First-principles data

r2SCAN predicts that La2Au5Al8Si2 (No. 65) has a V/N of 19.5 A^3/atom.
r2SCAN+rVV10 predicts that C10H12O2S4W (No. 2) has an energy spacing of the two uppermost valence bands of 0.16 eV.